{"formula": "BiSbS4", "sg": "Cm", "xc": "rev-vdW-DF2", "energy of mixing from BiS2 and SbS2 in the C2/m structure [meV/atom]": 2.409}